LAK predicts that rhombohedral In5Bi3 (R3m, #160) has a density of states within about 0.2 eV of the Fermi level of 0.432 states/eV per atom.